Within r2SCAN+rVV10, trimethylgallium adsorbed on a full inhibitor layer of (dimethylamino)trimethylsilane (bound by SiMe3(NMe2) + H* → SiC3H9* + C2H7N; 2.5 per nm²), less one molecule per cell, on amorphous HfO$_{2}$ with 6.7×10¹⁴ OH/cm² (simulation cell cross-section 1.19 nm²) (remark: one patch of a glass that a learned potential made) is found to have a shortest distance from the molecule's Ga to the surface's O of 2.12 Å, a height of the precursor's Ga above the undisturbed layer's top heavy atom of -3.0 Å and a net Bader charge of the adsorbed molecule of -0.06 e.